Calculated properties

Task: estimate the r2SCAN result for TaW₇ (No. 123).
Answer: abs. cross section per particle volume (small sphere in water, 400–700 nm) 11 μm²/μm³ and abs. cross section per particle volume (small sphere in water, 700–1350 nm) 4.6 μm²/μm³

Task: estimate the r2SCAN result for CrAu₇ (No. 225).
Answer: volume per atom 17.3 Å³ per atom

Task: estimate the r2SCAN result for Mg3Au2Zn (Cmmm).
Answer: 11 component of the elastic stiffness tensor in Voigt notation 138 GPa, 12 component of the elastic stiffness tensor in Voigt notation 26.3 GPa, 13 component of the elastic stiffness tensor in Voigt notation 72.8 GPa, 22 component of the elastic stiffness tensor in Voigt notation 135 GPa, 23 component of the elastic stiffness tensor in Voigt notation 70.5 GPa and 33 component of the elastic stiffness tensor in Voigt notation 99.7 GPa

Task: estimate the r2SCAN result for CaRh₃B₂ (No. 191).
Answer: 11 component of the elastic stiffness tensor in Voigt notation 353 GPa, 12 component of the elastic stiffness tensor in Voigt notation 143 GPa, 13 component of the elastic stiffness tensor in Voigt notation 110 GPa, 33 component of the elastic stiffness tensor in Voigt notation 429 GPa and 44 component of the elastic stiffness tensor in Voigt notation 102 GPa

Q: What does r2SCAN give for ordered SrAg₂In₀.₅Al₁.₅ (No. 115)?
A: The density of states at the Fermi level is 0.45 per eV per atom.

Task: estimate the r2SCAN+rVV10 result for Rb₂ThI₂Cl₄ (No. 139).
Answer: energy spacing of the two uppermost valence bands 0.00 eV

Task: estimate the r2SCAN result for MgNbRh₂ (No. 225).
Answer: reflection dip wavelength λ_dip 600 nm and reflectance R(λ_dip) 41 %

Q: What does r2SCAN give for AgHfVO₅ (No. 15)?
A: The energy spacing of the two uppermost valence bands is 0.00 eV.

Q: What does r2SCAN give for NaIn₂SbO₆ (No. 146)?
A: The energy above the convex hull is 32 meV atom⁻¹, the crystal binding energy relative to isolated atoms is 4.33 eV/atom, the crystal density is 6.18 g cm⁻³ and the DFT+SOC formation energy is -1.782 eV/atom.

Q: What does r2SCAN give for AgZn₃ (No. 59)?
A: The abs. cross section per particle volume (small sphere in water, 400–700 nm) is 9.0 μm²/μm³ and the abs. cross section per particle volume (small sphere in water, 700–1350 nm) is 4.6 μm²/μm³.

Q: What does r2SCAN give for PtSi2 (Pnnm)?
A: The average Bader volume of Pt is 21.1 Å3 and the average Bader volume of Si is 13.4 Å3.

Q: What does r2SCAN give for La₄In₅S₁₃ (No. 55)?
A: The density of states at the Fermi level is 0.12 per eV per atom.

Q: What does r2SCAN+U give for Sr₁₈Co₁₂O₃₅ (No. 1)?
A: The minimum Co–O interatomic distance is 1.82 Å and the minimum Sr–O interatomic distance is 2.39 Å.

Task: estimate the r2SCAN result for Sr₂ZnGa₃ (No. 8).
Answer: electron occupation of the 3d subshell per zinc atom 10, occupied Zn 3d band centre relative to E_F -7.23 eV, electron occupation of the 4s subshell per gallium atom 1.3, occupied Ga 4s band centre relative to E_F -6.12 eV, electron occupation of the 4p subshell per gallium atom 2.7 and occupied Ga 4p band centre relative to E_F -2.12 eV

Q: What does r2SCAN give for Hf₄Zn₃Ga (No. 25)?
A: The volume per atom is 18.2 Å³ per atom.

Task: estimate the r2SCAN+U result for CrSb(PO₄)₂ (No. 11).
Answer: Pugh ratio (K/G) 1.70, longitudinal elastic wave velocity (v_l) 5.26 km/s, speed of sound (transverse waves) 3.02 km/s, average speed of sound 3.35 km/s, θ_D 429 K and lower limit of lattice thermal conductivity 1.2 W m⁻¹ K⁻¹